Relaxed structures from a DFT study of interstitial O near the interface of amorphous HfO2 on monolayer WSe2

They can include metastable forms and reference structures, such as a clean host or a free molecule. Learned potentials proposed many of the starting structures, and made any amorphous part.

A periodic cell (H8Hf50O105Se32W16), relaxed in r2SCAN+rVV10:
211
Lattice="13.1978 0 0 0 11.4296 0 0 0 20.1295" pbc="T T T"
Se 8.62 0.596 1.53
Se 11.914 0.589 1.533
Se 6.952 3.446 1.526
Se 10.287 3.432 1.528
Se 11.922 6.275 1.525
Se 8.606 6.351 1.51
Se 0.343 9.136 1.544
Se 10.256 9.165 1.537
Se 2.006 0.54 1.645
Se 0.383 3.399 1.572
Se 3.641 3.386 1.626
Se 1.989 6.261 1.575
Se 5.244 6.322 1.584
Se 3.599 9.199 1.649
Se 6.947 9.221 1.588
Se 5.245 0.581 1.852
W 8.63 2.503 3.192
W 11.904 2.475 3.219
W 0.327 5.318 3.221
W 6.978 5.373 3.169
W 10.261 5.355 3.173
W 1.956 8.149 3.244
W 8.599 8.236 3.21
W 11.89 8.178 3.198
W 0.297 11.037 3.242
W 10.276 11.076 3.198
W 1.991 2.449 3.304
W 5.353 2.62 3.315
W 3.61 5.307 3.251
W 5.281 8.242 3.251
W 7.085 11.082 3.298
W 3.514 10.98 3.433
Se 5.306 6.29 4.835
Se 8.62 6.321 4.836
Se 8.749 0.627 4.92
Se 11.878 0.586 4.903
Se 0.31 3.441 4.915
Se 10.263 3.471 4.858
Se 7.076 3.565 4.887
Se 1.944 6.248 4.9
Se 11.875 6.286 4.879
Se 0.3 9.115 4.9
Se 6.954 9.165 4.924
Se 10.261 9.159 4.872
Se 1.825 0.553 4.975
Se 3.622 3.429 4.963
Se 3.561 8.993 4.956
Se 5.827 0.913 5.152
O 4.361 0.012 5.303
H 5.8 6.723 7.051
H 2.799 5.716 7.233
O 5.486 3.487 7.266
H 8.512 7.038 7.329
H 0.385 0.391 7.544
O 3.538 6.13 7.701
O 0.145 10.889 7.697
O 0.971 2.119 7.768
O 11.011 2.526 7.826
O 6.132 6.363 7.887
O 8.426 7.736 7.993
Hf 6.005 1.766 8.093
O 2.843 9.422 8.192
O 4.064 1.018 8.286
O 8.008 1.391 8.464
O 13.13 5.08 8.479
O 1.067 7.707 8.548
Hf 12.72 3.204 8.621
Hf 5.017 4.746 8.728
O 11.962 8.671 8.911
O 6.065 11.172 8.925
O 10.708 6.419 9.035
Hf 2.425 1.929 9.082
O 3.191 3.838 9.135
Hf 3.016 7.562 9.128
Hf 0.676 9.689 9.105
Hf 10.035 8.285 9.31
O 5.028 8.565 9.339
Hf 4.103 10.526 9.267
Hf 9.959 2.045 9.359
Hf 6.851 7.512 9.477
O 8.801 3.772 9.607
Hf 12.763 6.725 9.563
O 5.836 2.952 9.71
O 9.898 11.235 9.72
O 2.119 0.004 9.787
O 8.134 9.22 9.847
Hf 7.836 11.25 9.879
O 0.865 2.956 10.236
O 6.515 5.52 10.176
O 4.094 6.076 10.223
O 11.779 1.361 10.284
O 11.329 3.67 10.326
Hf 9.945 5.211 10.604
O 1.652 6.274 10.609
O 2.267 9.071 10.627
O 8.815 7.053 10.728
O 13.079 10.603 10.923
Hf 7.328 3.345 11.021
Hf 2.381 4.395 11.003
O 8.401 1.471 11.098
O 3.197 2.143 11.118
O 13.136 8.051 11.202
O 10.509 9 11.219
O 4.296 10.798 11.339
O 11.597 6.091 11.404
Hf 11.186 11.126 11.351
O 6.405 7.869 11.579
O 7.076 10.52 11.681
Hf 12.659 2.673 11.813
Hf 1.725 11.022 11.824
Hf 5.25 6.09 11.897
O 8.883 4.362 12.126
Hf 1.732 7.769 12.139
Hf 8.46 8.765 12.069
O 6.3 1.93 12.293
Hf 4.398 1.316 12.424
O 0.896 4.265 12.389
O 3.778 4.703 12.394
O 3.834 7.831 12.45
O 6.359 4.467 12.512
Hf 5.284 9.392 12.592
O 0.778 1.269 12.656
O 11.274 1.26 12.747
Hf 11.708 7.679 12.662
O 9.381 10.685 12.876
Hf 7.649 0.541 13.122
O 1.377 9.528 13.167
O 11.8 3.732 13.35
O 2.965 0.186 13.358
O 9.748 8.068 13.505
O 0.45 7.129 13.618
O 5.613 11.316 13.613
O 7.151 8.954 13.705
O 11.915 9.555 13.666
O 8.564 2.268 13.8
Hf 7.857 4.243 13.934
O 3.699 2.498 13.992
Hf 0.052 5.073 14.139
O 7.987 6.246 14.096
O 5.233 6.325 14.064
O 11.453 6.216 14.159
Hf 10.543 2.422 14.252
Hf 4.277 4.381 14.439
Hf 1.884 1.549 14.467
O 2.673 5.621 14.598
O 4.799 9.018 14.622
O 0.706 3.151 14.844
Hf 10.233 10.056 14.784
O 6.24 3.897 15.073
O 9.616 4.279 15.142
Hf 6.64 7.551 15.085
Hf 0.342 9.419 15.058
O 7.715 11.355 15.108
Hf 9.76 6.512 15.158
O 10.229 0.673 15.298
Hf 3.497 7.311 15.27
O 1.224 11.26 15.445
Hf 5.637 10.748 15.55
O 2.063 8.617 15.791
O 10.164 8.369 15.939
O 11.935 10.326 16.032
O 11.516 2.615 16.102
O 13.16 5.207 16.163
O 7.951 6.855 16.442
O 5.195 7.117 16.413
O 2.297 2.094 16.484
O 4.226 4.003 16.54
O 6.073 1.153 16.623
O 6.675 9.357 16.593
O 12.893 8.03 16.832
O 4.018 11.082 16.803
Hf 8.314 0.793 16.928
O 8.136 2.877 16.867
Hf 0.251 3.239 16.903
Hf 11.407 0.596 17.138
Hf 6.2 3.404 17.069
O 10.214 5.856 17.096
O 2.95 6.599 17.091
O 9.619 10.622 17.16
Hf 10.102 3.743 17.258
Hf 1.947 0.163 17.411
O 0.092 1.206 17.606
Hf 1.682 8.025 17.845
Hf 10.806 8.926 17.795
Hf 12.374 6.143 17.909
O 9.972 1.703 17.993
O 6.454 5.147 18.049
Hf 3.219 3.127 18.095
O 11.906 4.115 18.172
Hf 4.739 6.486 18.236
Hf 8.168 6.445 18.325
O 1.389 9.97 18.326
Hf 5.083 0.51 18.405
O 1.427 3.789 18.378
O 7.313 0.066 18.524
Hf 7.08 9.442 18.548
O 8.867 8.387 18.6
O 5.24 2.58 18.66
O 11.741 10.563 18.706
O 3.12 1.136 18.792
O 9.011 4.586 18.922
O 0.801 6.636 18.894
O 11.275 7.432 18.941
O 6.457 7.507 18.912
O 3.61 8.098 18.936
H 12.684 10.438 18.927
O 3.642 4.972 19.16
H 4.108 8.928 19.172
O 5.267 10.115 19.179
H 2.721 5.287 19.261
H 8.481 3.993 19.472

A periodic cell (H8Hf50O105Se32W16), relaxed in r2SCAN+rVV10:
211
Lattice="13.1978 0 0 0 11.4296 0 0 0 20.1295" pbc="T T T"
Se 0.394 3.459 1.53
Se 7.028 3.454 1.484
Se 10.351 3.456 1.508
Se 5.318 6.317 1.525
Se 8.682 6.385 1.502
Se 11.977 6.351 1.543
Se 5.324 0.633 1.643
Se 8.676 0.584 1.556
Se 12.005 0.588 1.599
Se 3.678 3.445 1.581
Se 2.041 6.331 1.569
Se 0.438 9.191 1.611
Se 7.008 9.221 1.583
Se 10.34 9.205 1.566
Se 2.077 0.593 1.663
Se 3.683 9.272 1.855
W 7.039 5.365 3.13
W 8.693 2.524 3.168
W 11.955 2.52 3.221
W 5.399 2.586 3.223
W 0.379 5.352 3.206
W 3.683 5.363 3.215
W 10.32 5.375 3.167
W 11.966 8.24 3.246
W 8.673 8.268 3.216
W 10.327 11.091 3.243
W 2.007 2.543 3.252
W 1.986 8.144 3.318
W 5.421 8.151 3.255
W 0.428 11.081 3.323
W 7.025 11.119 3.269
W 3.715 11.253 3.451
Se 7.098 3.516 4.826
Se 5.426 6.206 4.835
Se 8.67 6.324 4.819
Se 11.94 0.635 4.93
Se 8.697 0.654 4.895
Se 0.35 3.493 4.906
Se 3.691 3.484 4.885
Se 10.301 3.493 4.856
Se 1.979 6.206 4.917
Se 11.928 6.312 4.881
Se 7.015 9.19 4.914
Se 10.311 9.186 4.914
Se 1.975 0.75 4.994
Se 5.488 0.801 4.96
Se 0.397 9.165 4.978
Se 3.727 8.561 5.157
O 3.759 10.289 5.286
H 5.755 6.739 7.073
O 5.469 3.464 7.253
H 2.753 5.641 7.299
H 8.493 7.013 7.329
H 0.369 0.376 7.541
O 3.509 6.085 7.708
O 0.132 10.876 7.705
O 0.945 2.107 7.768
O 10.985 2.522 7.822
O 6.095 6.356 7.893
O 8.403 7.711 7.994
Hf 5.967 1.744 8.079
O 2.823 9.396 8.189
O 4.028 0.992 8.274
O 7.973 1.371 8.447
O 13.113 5.061 8.484
O 1.048 7.687 8.547
Hf 12.693 3.187 8.626
Hf 4.997 4.723 8.722
O 11.943 8.655 8.909
O 6.034 11.153 8.923
O 10.688 6.404 9.031
Hf 2.397 1.91 9.083
O 3.173 3.815 9.133
Hf 2.996 7.539 9.129
Hf 0.657 9.669 9.109
Hf 9.928 2.032 9.35
Hf 10.014 8.27 9.306
O 5.006 8.543 9.342
Hf 4.077 10.503 9.268
Hf 6.833 7.494 9.482
O 8.777 3.759 9.6
Hf 12.742 6.709 9.563
O 5.812 2.916 9.697
O 9.872 11.224 9.711
O 8.112 9.207 9.84
O 2.098 11.415 9.792
Hf 7.809 11.237 9.871
O 0.845 2.939 10.237
O 6.498 5.491 10.172
O 4.079 6.05 10.224
O 11.757 1.351 10.27
O 11.306 3.658 10.329
Hf 9.925 5.197 10.6
O 1.639 6.26 10.607
O 2.253 9.054 10.622
O 8.795 7.04 10.725
O 13.057 10.591 10.925
Hf 7.301 3.337 11.014
Hf 2.366 4.378 11.004
O 8.377 1.461 11.084
O 3.179 2.131 11.118
O 13.122 8.038 11.198
O 10.49 8.989 11.214
O 4.277 10.783 11.341
Hf 11.163 11.118 11.341
O 11.575 6.082 11.401
O 6.389 7.852 11.579
O 7.059 10.507 11.678
Hf 12.639 2.661 11.811
Hf 1.702 11.01 11.829
Hf 5.229 6.077 11.9
O 8.857 4.35 12.118
Hf 1.718 7.754 12.138
Hf 8.444 8.755 12.067
O 6.282 1.92 12.289
Hf 4.38 1.303 12.423
O 0.878 4.253 12.387
O 3.754 4.696 12.4
O 3.82 7.818 12.447
O 6.335 4.454 12.513
Hf 5.268 9.381 12.593
O 0.758 1.257 12.658
O 11.253 1.252 12.737
Hf 11.693 7.67 12.661
O 9.365 10.676 12.872
Hf 7.633 0.531 13.118
O 1.363 9.512 13.168
O 11.783 3.722 13.346
O 2.946 0.176 13.358
O 9.732 8.058 13.502
O 0.437 7.111 13.612
O 5.598 11.306 13.613
O 7.137 8.945 13.703
O 11.902 9.539 13.673
O 8.55 2.259 13.793
Hf 7.841 4.233 13.931
O 3.685 2.487 13.991
Hf 0.033 5.061 14.137
O 7.971 6.235 14.094
O 5.218 6.317 14.07
Hf 10.526 2.412 14.249
O 11.437 6.207 14.155
Hf 4.264 4.372 14.442
Hf 1.869 1.541 14.468
O 2.664 5.614 14.612
O 4.784 9.01 14.622
O 0.689 3.142 14.842
Hf 10.219 10.046 14.784
O 6.228 3.89 15.075
O 9.6 4.269 15.137
Hf 6.627 7.545 15.087
Hf 0.329 9.411 15.065
O 7.7 11.355 15.104
Hf 9.744 6.503 15.156
O 10.224 0.664 15.29
Hf 3.486 7.307 15.279
O 1.209 11.251 15.447
Hf 5.622 10.743 15.553
O 2.049 8.611 15.799
O 10.155 8.358 15.937
O 11.921 10.315 16.038
O 11.501 2.609 16.099
O 13.146 5.2 16.16
O 7.941 6.851 16.44
O 5.186 7.121 16.423
O 2.283 2.087 16.483
O 4.213 3.99 16.536
O 6.06 1.142 16.629
O 6.669 9.357 16.591
O 12.883 8.025 16.838
O 4.004 11.074 16.808
Hf 8.299 0.787 16.928
O 8.122 2.871 16.865
Hf 0.237 3.231 16.902
Hf 11.394 0.591 17.136
Hf 6.189 3.406 17.074
O 10.2 5.847 17.092
O 2.948 6.611 17.107
O 9.603 10.613 17.149
Hf 10.088 3.735 17.257
Hf 1.939 0.156 17.412
O 0.079 1.2 17.604
Hf 10.802 8.921 17.792
Hf 12.364 6.135 17.908
Hf 1.671 8.024 17.86
O 9.958 1.695 17.988
Hf 3.208 3.122 18.093
O 6.442 5.148 18.052
O 11.894 4.107 18.17
Hf 8.167 6.443 18.323
Hf 4.734 6.498 18.251
O 1.376 9.968 18.332
Hf 5.076 0.503 18.415
O 1.416 3.786 18.373
O 7.306 0.067 18.531
Hf 7.08 9.443 18.547
O 8.866 8.385 18.596
O 5.228 2.579 18.66
O 11.719 10.565 18.711
O 3.11 1.133 18.793
O 8.999 4.579 18.92
O 0.789 6.626 18.897
O 11.263 7.423 18.937
O 6.461 7.509 18.913
H 12.66 10.449 18.944
O 3.584 8.083 18.996
O 3.627 4.977 19.144
H 2.704 5.294 19.23
H 4.076 8.913 19.237
O 5.263 10.101 19.173
H 8.466 3.99 19.471

A periodic cell (H8Hf50O105Se32W16, charge -2), relaxed in HSE06+D3(BJ):
211
Lattice="13.1978 0 0 0 11.4296 0 0 0 20.1295" pbc="T T T"
Se 8.562 0.615 1.528
Se 6.882 3.459 1.503
Se 10.222 3.459 1.533
Se 5.191 6.323 1.521
Se 11.847 6.329 1.536
Se 8.55 6.352 1.512
Se 6.909 9.21 1.541
Se 1.908 0.605 1.578
Se 5.219 0.635 1.56
Se 11.849 0.62 1.571
Se 3.549 3.433 1.563
Se 0.282 3.46 1.554
Se 1.912 6.335 1.552
Se 0.282 9.192 1.561
Se 3.541 9.219 1.563
Se 10.21 9.204 1.551
W 6.888 5.375 3.134
W 5.222 8.255 3.15
W 1.917 2.505 3.229
W 5.238 2.538 3.195
W 8.546 2.526 3.165
W 11.835 2.519 3.22
W 0.271 5.372 3.2
W 3.549 5.357 3.177
W 10.192 5.374 3.169
W 1.928 8.235 3.215
W 8.548 8.246 3.18
W 11.837 8.226 3.204
W 0.279 11.084 3.24
W 3.575 11.099 3.22
W 6.899 11.113 3.182
W 10.193 11.101 3.21
Se 5.222 6.324 4.745
Se 5.253 0.635 4.847
Se 8.534 0.638 4.846
Se 6.911 3.496 4.807
Se 10.167 3.486 4.842
Se 1.917 6.319 4.844
Se 8.524 6.322 4.801
Se 6.878 9.193 4.818
Se 1.933 0.605 4.892
Se 11.825 0.619 4.886
Se 0.273 3.484 4.873
Se 3.578 3.47 4.858
Se 11.818 6.319 4.856
Se 0.279 9.169 4.88
Se 3.598 9.179 4.857
Se 10.183 9.186 4.856
H 5.587 6.953 6.881
O 5.494 3.39 7.324
H 2.633 5.627 7.371
H 8.505 7.026 7.355
H 0.316 0.336 7.566
O 3.402 6.154 7.615
O 0.906 2.055 7.735
O 6.012 6.577 7.655
O 0.067 10.836 7.695
O 10.905 2.555 7.824
O 8.448 7.732 8.004
O 2.73 9.408 8.179
O 4.015 0.971 8.297
O 13.084 5.016 8.446
Hf 5.872 1.826 8.503
O 0.977 7.671 8.521
Hf 12.657 3.138 8.604
Hf 5.007 4.89 8.558
O 7.9 1.505 8.664
O 6.071 10.926 8.701
O 11.894 8.591 8.933
Hf 2.373 1.934 9.049
O 3.167 3.82 8.983
O 10.678 6.301 9.117
Hf 2.899 7.528 9.117
Hf 0.593 9.639 9.113
Hf 4.059 10.493 9.216
Hf 6.707 7.742 9.321
O 4.835 8.507 9.291
Hf 9.921 2.051 9.396
Hf 10.005 8.157 9.408
Hf 12.736 6.63 9.583
O 9.785 11.323 9.739
O 2.113 0.009 9.8
O 5.796 3.459 9.772
O 8.774 3.764 9.757
O 6.432 5.918 9.932
O 8.16 9.205 9.899
Hf 7.665 11.268 9.954
O 11.84 1.352 10.127
O 0.891 2.965 10.178
O 3.989 5.936 10.189
O 11.341 3.633 10.338
O 6.028 1.245 10.585
O 1.627 6.252 10.568
O 2.209 9.04 10.593
Hf 9.948 5.136 10.773
Hf 2.532 4.361 10.938
O 13.053 10.59 10.907
O 8.992 7.017 10.954
O 3.272 2.227 11.068
Hf 7.293 3.069 11.05
O 13.122 8.024 11.195
O 8.498 1.372 11.326
O 10.537 9.05 11.256
O 4.31 10.676 11.282
Hf 11.16 11.168 11.259
O 11.68 6.018 11.438
O 6.391 7.947 11.505
Hf 12.739 2.666 11.755
Hf 5.326 6.092 11.76
O 7.145 10.456 11.78
Hf 1.743 10.973 11.804
Hf 1.736 7.735 12.113
Hf 8.506 8.768 12.1
Hf 4.603 1.319 12.246
O 9.113 4.029 12.282
O 1.021 4.231 12.344
O 3.947 4.638 12.346
O 6.649 4.647 12.254
O 3.831 7.798 12.415
O 0.812 1.234 12.626
O 11.293 1.315 12.577
Hf 5.305 9.375 12.564
Hf 11.734 7.638 12.673
O 6.492 2.225 12.868
O 9.432 10.628 12.979
O 3.067 0.244 13.185
Hf 7.726 0.528 13.208
O 1.444 9.487 13.155
O 11.921 3.705 13.315
O 0.486 7.087 13.587
O 9.797 8.047 13.578
O 5.656 11.309 13.561
O 7.196 8.865 13.723
O 12.022 9.428 13.769
O 3.772 2.479 13.931
Hf 7.87 4.042 13.876
O 5.281 6.294 13.953
O 8.702 2.106 14.134
Hf 0.145 5.03 14.078
O 8.045 6.087 14.109
Hf 10.667 2.38 14.199
O 11.497 6.166 14.158
Hf 1.98 1.526 14.38
Hf 4.27 4.358 14.386
O 2.694 5.625 14.503
O 4.838 9.007 14.577
O 0.789 3.106 14.806
Hf 10.339 9.932 14.793
Hf 6.693 7.411 14.985
O 10.74 0.519 15.055
O 6.22 3.97 15.061
Hf 0.429 9.322 15.101
O 9.654 4.229 15.173
Hf 9.794 6.423 15.153
Hf 3.566 7.311 15.167
O 7.694 11.329 15.172
O 1.283 11.242 15.382
Hf 5.648 10.717 15.513
O 2.259 8.682 15.755
O 10.258 8.258 16.016
O 11.546 2.594 16.087
O 0.013 5.12 16.099
O 12.033 10.108 16.231
O 5.241 7.056 16.327
O 7.984 6.883 16.422
O 2.338 2.055 16.452
O 4.209 4.003 16.535
O 6.072 1.155 16.638
O 0.023 7.806 16.606
O 6.609 9.366 16.64
O 4.05 11.079 16.774
O 8.102 2.877 16.941
Hf 0.272 3.194 16.853
O 9.613 10.656 16.925
Hf 11.457 0.548 17.012
Hf 8.25 0.79 16.977
Hf 6.169 3.372 17.013
O 3.004 6.559 16.988
O 10.178 5.822 17.136
Hf 10.116 3.712 17.232
Hf 1.956 0.117 17.343
O 0.116 1.149 17.552
Hf 12.447 6.161 17.774
Hf 1.761 7.966 17.771
O 9.98 1.638 17.869
Hf 10.637 8.989 17.851
O 6.476 5.109 18.006
Hf 3.208 3.085 18.066
O 11.932 4.13 18.101
Hf 4.746 6.401 18.135
O 1.433 9.906 18.241
Hf 8.16 6.392 18.273
Hf 5.064 0.494 18.391
O 1.414 3.702 18.372
O 7.31 0.01 18.555
O 5.217 2.562 18.637
O 8.817 8.391 18.648
Hf 6.97 9.379 18.562
O 3.116 1.091 18.764
O 0.843 6.581 18.823
O 11.432 7.535 18.806
O 11.545 10.653 18.769
O 9.005 4.558 18.933
O 6.439 7.432 18.888
O 3.664 8.001 18.907
H 12.46 10.506 19.039
O 3.607 4.955 19.118
H 4.137 8.837 19.14
H 2.691 5.276 19.193
O 5.206 10.094 19.192
H 8.426 3.963 19.416
